Computed values

EuSbO2Br (Cmcm)
functional: r2SCAN meta-GGA
electron effective mass mn* (density of states): 0.91 m₀
effective density of states in the conduction band at 300 K: 2.2e+19 cm⁻³
energy difference from the first conduction band to the next with the same spin: 0.28 eV
separation between the spin-up and spin-down conduction band minima: 0.06 eV
ΔE to next VB (same spin): 0.00 eV
depth of the opposite-spin valence-band top below the VBM: 2.91 eV

YCe₂Na₃Se₆ (C2/m, No. 12)
functional: r2SCAN+rVV10
electron effective mass mn* (density of states): 3.0 m₀
effective density of states in the conduction band at 300 K: 1.3e+20 cm⁻³
energy difference from the first conduction band to the next with the same spin: 0.02 eV
hole density-of-states effective mass: 34 m₀
effective density of states for holes at T = 300 K: 5e+21 cm⁻³
ΔE to next VB (same spin): 1.53 eV

Gd2Cu2O2TeS (P4mm)
functional: r2SCAN meta-GGA
electron effective mass mn* (density of states): 0.30 m₀
effective density of states in the conduction band at 300 K: 4.1e+18 cm⁻³
energy difference from the first conduction band to the next with the same spin: 0.41 eV
separation between the spin-up and spin-down conduction band minima: 0.25 eV
valence-band hole effective mass: 0.62 m₀
hole density-of-states effective mass: 2.4 m₀

Au₂CdF₈ (P4/mcc, No. 124)
functional: r2SCAN meta-GGA
electron effective mass mn* (density of states): 1.7 m₀
effective density of states in the conduction band at 300 K: 5.7e+19 cm⁻³
energy offset of the second conduction band from the first: 0.36 eV
valence-band hole effective mass: 3.3 m₀
hole density-of-states effective mass: 5.7 m₀
effective density of states for holes at T = 300 K: 3.4e+20 cm⁻³